[r2SCANh] willemite-II Si3N4: calculated smallest valence-to-conduction band gap at the same k-point = 5.703 eV [measured: Si3N4 (γ, spinel, Fd-3m): band gap 5.05 eV (direct)]